First-principles data

A Ga atom (bonded to 5 O; 2.51 Å from the defect) at an O vacancy holding two H (charge +2; as one H on metal and a hydroxyl; the missing O was bonded to 1 In and 2 Ga; nearest metals Ga at 2.0 Å, In at 2.0 Å, Ga at 2.5 Å, Zn at 3.5 Å and Ga at 3.5 Å) in amorphous In-Ga-Zn oxide (In:Ga:Zn = 2:3:1) was studied in r2SCAN (remark: such values missed their lab check; a learned potential made the glass), where its ⁷¹Ga NMR quadrupolar coupling parameter C_Q equals -10.2 MHz and its electric-field-gradient (EFG) asymmetry η equals 0.74. Within r2SCAN on r2SCAN+rVV10 geometries, a surface O atom (bonded to Si, and to O of the adsorbate; 2.3 Å below the adsorbate-free surface's top heavy atom) beside adsorbed atomic O on SiO2(101) (α-cristobalite, single SiOH: 4.9 nm⁻²) (at a coverage of 0.61/nm²) (remark: at best metastable, as a reacted form is lower; a bond of the surface opens) is found to have a Bader atomic charge q(O) in the electronic ground state of -0.83 e. Within RPBE//rev-vdW-DF2, the reaction CNH2* → NH2* + C* on Si-terminated hexagonal MoSi2(10-11) is found to have a reaction barrier measured from the adsorbed reactant of 1.45 eV. adsorbed TiI4 on an unsupported MoS2 monolayer (undissociated, 0.72 molecules/nm²) was studied in r2SCAN+rVV10, where its closest nonbonded contact between adsorbate I and surface S equals 3.85 Å and its largest change in d(I–Ti) from the free to the adsorbed molecule equals 0.002 Å. An O atom (bonded to 3 In and 1 Ga; 2.78 Å from the defect) at an O vacancy (charge +2; the missing O was bonded to 2 In and 2 Zn; nearest metals Zn at 2.2 Å, Zn at 2.4 Å, In at 2.5 Å, In at 2.7 Å and Ga at 2.9 Å) in amorphous indium gallium zinc oxide with an atomic ratio of In:Ga:Zn = 2:1:1 was studied in LAK on r2SCAN geometries (remark: such values missed their lab check; a learned potential made the glass; includes a lasting rearrangement of the glass), where its electric quadrupole coupling constant C_Q of the O-17 nucleus equals 2.32 MHz. An ordered monolayer of the alkyne C8H6 (R-C≡CH → RCC* + ½ H2, R = phenyl) on clean Ru(0001) (3.97 × 10¹⁴ molecules/cm², 2 per cell) was studied in BEEF-vdW on rev-vdW-DF2 geometries (remark: this kind of calculation missed its lab check; such changes were mostly too negative), where its change in work function after coating (Δφ) equals -1.06 eV. Within ωB97M-V//ωB97X-D3(BJ), gaseous Ir(acac) (name: (acetylacetonato)iridium) is found to have an Ir 5d character of the vertically ionized orbital of 74 %, an Ir 6s character of the vertically ionized orbital of 22 % and a r.m.s. radius of the orbital that loses an electron on vertical ionisation of 1.3 Å. Within r2SCAN, P42/nmc-phase ZrO2 whose cation sites are 3.12% Mg and whose O sites are 1.56% vacant, the vacancies compensating the dopant (Zr31MgO63 SQS supercell, one configuration, matched to the polar phase's (111) plane at +1% biaxial strain, own lowest-energy orientation) (remark: the same calculation in r2SCAN+rVV10 missed its lab check) is found to have a mean static relative permittivity at constant strain of 53.7, a strain-clamped static relative permittivity normal to the film, c axis at about 55° to the normal of 38.3, a smallest principal static relative permittivity, strain-clamped of 19.1, an intermediate principal clamped static permittivity ε^S of 50.7 and a highest principal component of the static clamped-strain permittivity of 91.3. Within scalar-relativistic CCSD(T), an isolated pair of neutral Sc and Y atoms (lowest electronic state found, spin-unrestricted) (remark: unlike r2SCAN's) is found to have a net unpaired electron count at an internuclear distance of 0.8 Å of 0.00, a net unpaired electron count at an internuclear distance of 1.6 Å of 0.00 and a net unpaired electron count at an internuclear distance of 2.2 Å of 0.00. The etch step CH3Cl(g) → CH3 (on 1 O) + Cl (on 1 Ti) (CH3Cl breaking its C-Cl bond) on clean (001) surface of anatase TiO2 (simulation cell with a 1.28 nm² cross-section parallel to the surface) was studied in rev-vdW-DF2//r2SCAN+rVV10 (remark: not checked against measurements), where its E(TS) − E(adsorbed state) equals 0.84 eV, its ΔETS (relative to the separated reactants) equals 0.33 eV and its activation energy of the reverse reaction equals 1.60 eV. Within LDA, zinc blende Al0.75Sc0.25N with Mg on 12.5% of the cation sites and compensating vacancies on 4.17% of the N sites (stress-free, one quasi-random Al30Sc12Mg6N46 cell) (remark: not checked against measurements) is found to have an energy relative to the wurtzite phase of 110.2 meV per formula unit. the gas-phase reaction e + CN → N⁺ + C + 2e (parent molecule: cyano radical) was studied in r2SCAN-D4//ωB97X-D3(BJ) (remark: not checked against measurements), where its minimum energy thermochemically required for the reaction at 0 K equals 22.38 eV. Within scalar-relativistic PBE0, an isolated neutral Cr–Ir atom pair (pair energy minus the sum of the isolated-atom energies, lowest state found) (remark: not checked against measurements; lacks spin-orbit coupling, which matters here) is found to have an interaction energy ΔE_int at 1.6 Å of 2.821 eV, an interaction energy ΔE_int at 1.8 Å of -0.638 eV and an interaction energy ΔE_int at 2 Å of -1.586 eV. Within optB88-vdW//r2SCAN+rVV10, the reaction Hf(NMe2)4 → C8H23HfN4* + H* (by C-H scission; Hf(NMe2)4 = tetrakis(dimethylamido)hafnium) at a full inhibitor layer of bis(dimethylamino)dimethylsilane (bound by SiMe2(NMe2)2 → SiC4H12N* + C2H6N*; 1.3 per nm²) on bare W(110) (1.48 nm² cell) (remark: not checked against measurements; the inhibitors move aside, over an unknown barrier) is found to have a reaction energy before product desorption, relative to the separated reactants of 0.35 eV. The initial uptake of MoCl5 after the inhibitor 1-hexyne (100 Pa; a full layer wherever it stays) on bare TiN(100) versus amorphous SiO2 with 4.1 OH per nm² (precursor at 10 Pa) was studied in transition-state theory on r2SCAN+rVV10 (no better than guessing on published processes) (remark: this method missed its lab check on sticking probabilities; first steps on ideal surfaces, not a film's selectivity; one patch of a glass that a learned potential made; the slab has a lower form; this approach missed its lab check on selectivity; uptake on SiO2 may be too low; uptake on TiN(100) is rough), where its log10(rate on TiN(100) / rate on SiO2) at 250 °C equals -1.4, its log10(rate on TiN(100) / rate on SiO2) at 400 °C equals -1.2 and its log10(rate on TiN(100) / rate on SiO2) at 550 °C equals -1.1. The reaction N-H* + HfCp2Cl2 → N-Hf(C5H5)2Cl* + HCl (HfCp2Cl2 = dichlorobis(cyclopentadienyl)hafnium) on amorphous Si3N4 with 4.3 NH2 and 4.3 NH per nm² (1.16 nm² cell, gas at 10 Pa) was studied in transition-state theory on HSE06-D3(BJ)//r2SCAN+rVV10 (remark: r2SCAN+rVV10 missed its lab check on sticking probabilities; its edge-sharing tetrahedra may be unusually reactive; one patch of a glass that a learned potential made; the adsorbed by-product has given its proton to another atom; the slab has a lower form), where its log10 of the reverse rate constant in s⁻¹ at 250 °C equals 5.6. Interstitial Al (Al_i) in tetragonal O2Zr (at the chemical-potential limit giving the lowest formation energy, Δμ(Al) = -0.51 eV (elemental reference)) was studied in r2SCAN with HSE06 band edges + a polaron self-interaction correction (remark: a lower state may be missing; not checked against measurements), where its defect formation energy at the valence band maximum (q = +2) equals -4.78 eV. A substitutional Er impurity at the Ga site (Er_Ga) in GaInO4Zn [R3m] (ordered model, charge q = 0) was studied in HSE06 (partly with r2SCAN force constants) + T-matrix (remark: not checked against measurements; the real, disordered material conducts heat much less well), where its resonant frequency of phonon–defect scattering equals 2.3 THz. the gas-phase reaction Ga(NMe2)2(OH) → Ga(NMe2)2 + OH was studied in ωB97M(2)//PBE0-D3(BJ) (remark: not checked against measurements), where its BDE at 298 K equals 441.3 kJ/mol. H elimination from adsorbed cyclo[C(CHC)CCHCHCH] to adsorbed cyclo[C(CHC)CCCHCH] plus adsorbed H on the Al-terminated RuAl(100) surface was studied in optB88-vdW//rev-vdW-DF2 (remark: the same calculation in rev-vdW-DF2 missed its lab check), where its reaction barrier measured from the adsorbed reactant equals 1.73 eV. Within ωB97M-V/C-PCM//B3LYP-D4, silicon oxidation by aqueous H2O2 in the cluster approximation (Si-Si bond of SiH2(OH)-SiH2OH) (3 additional explicit water molecules, 1 M etchant, stepwise oxidation, alternative to the lowest pathway found) (remark: this method missed its lab check) is found to have an overall free-energy barrier ΔG‡ (25 °C, largest climb from the reactants or any earlier minimum) of 91.7 kJ/mol. A surface Mo atom (bonded to O and 10 Mo, and to O of the adsorbate; 1.1 Å below the adsorbate-free surface's top heavy atom) beside intact adsorbed EtOH on p(2×1)-O/Mo(110) (0.5 ML, threefold hollow) (at a coverage of 0.89/nm²) was studied in r2SCAN on r2SCAN+rVV10 geometries, where its Bader atomic charge q(Mo) in the electronic ground state equals 0.51 e and its net Bader charge of the core-ionized molybdenum atom, core-hole charge included equals 0.08 e. Within HSE06, a vacancy of Zr in HfZrO4 [Pc] (net spin 0 μB at charge -2 and 1 μB at charge -3, in a metastable form at charge -3) (remark: a lower electronic state was found; one charge is never the lowest (negative U); one vibration describes it poorly; from an extrapolated curve; such values missed their lab check) is found to have a S (q = -3, from the q = -2 geometry) of 90. [MoO3(OH)]⁻ + H4SiO4 = [MoO3(H3SiO4)]⁻ + H2O (aqueous) (ligand, in any protonation state: silicate) was studied in DLPNO-CCSD(T)/CBS//B3LYP-D4 plus ωB97M-V/SMD solvation with no outer waters (remark: not checked against measurements, and ωB97M-V/SMD's mean absolute error on binding constants is 8.1 log units), where its log K value for the reaction at 25 °C equals 1.6. orthorhombic CV2 (after r2SCAN structural relaxation, unit cell with a < c < b) was studied in PBEsol, where its areal ballistic conductance for transport normal to the (001) plane equals 0.430 ×10¹⁵ S/m², its areal ballistic conductance for transport normal to the (100) plane equals 0.449 ×10¹⁵ S/m², its areal ballistic conductance for transport normal to the (010) plane equals 0.331 ×10¹⁵ S/m², its areal ballistic conductance for transport normal to the (110) plane equals 0.411 ×10¹⁵ S/m², its areal ballistic conductance for transport normal to the (101) plane equals 0.440 ×10¹⁵ S/m² and its areal ballistic conductance for transport normal to the (011) plane equals 0.394 ×10¹⁵ S/m². an isolated neutral Ar–As atom pair (pair energy minus the sum of the isolated-atom energies, lowest state found) was studied in scalar-relativistic LDA (remark: not checked against measurements), where its interaction energy ΔE_int at 3 Å equals 0.039 eV, its interaction energy ΔE_int at 3.25 Å equals -0.027 eV and its interaction energy ΔE_int at 3.5 Å equals -0.044 eV. Within DD-PBE0 on HSE06 geometries, the Cr-B pair (Cr_i–B_Si) in diamond cubic Si (charge +1, spin 2, about Cs symmetry, nucleus: Cr with 1 B at 2.23 Å and 9 Si at 2.47 to 2.82 Å, part of the defect and with the most spin) is found to have an atomic spin population (Voronoi partitioning) of 3.197 electrons. gaseous SiMe3(OEt) (name: ethoxytrimethylsilane) was studied in CCSD(T)//ωB97X-D3(BJ) (remark: not checked against measurements), where its vertical IE equals 9.92 eV and its IP_ad equals 9.24 eV. Cu/Cu(111), single adatom at a B-type step with alternating Cu and Co edge atoms was studied in transition-state theory on RPBE with PBEsol's prefactor (remark: the same calculation in r2SCAN+rVV10 missed its lab check on barriers; the added element's arrangement is assumed), where its hopping rate per path along the step edge, at its foot, at 25 °C equals 1.6e+07 s⁻¹, its hopping rate per path along the step edge, at its foot, at 100 °C equals 1.7e+08 s⁻¹, its hopping rate per path along the step edge, at its foot, at 250 °C equals 2.6e+09 s⁻¹ and its hopping rate per path along the step edge, at its foot, at 400 °C equals 1.2e+10 s⁻¹. Within PBE0-D3(BJ), gaseous InH2(NEt2) is found to have a shortest In-H bond length (center to ligand) of 1.709 Å, a longest In-H bond length, centre to ligand of 1.719 Å, a r(In-N) between the central atom and the ligand of 2.026 Å, an IAO partial charge of the central In atom of 0.63 e and a q(In) of the central atom from Bader analysis of 1.22 e. Within r2SCAN-D4//rev-vdW-DF2, solid Co(C8H17N4)2 (C8H17N4 has SMILES CN(C)N=CC=N[N-]C(C)(C)C) (molecular crystal, sp. gr. P-1, Z(primitive) = 2) (remark: the same calculation in rev-vdW-DF2 missed its lab check on differences between like compounds) is found to have a static sublimation energy without vibrational contributions of 123.9 kJ/mol, an enthalpy of sublimation at 298 K, estimated as the static sublimation energy minus 2RT of 118.9 kJ/mol and a D4 London dispersion contribution to the sublimation energy (no vibrations) of 82.0 kJ/mol. Within ωB97M-V without VV10//ωB97X-D3(BJ), gaseous TaF5(PMe3) (name: pentafluoro(trimethylphosphine)tantalum) is found to have a permanent dipole moment of 6.40 D.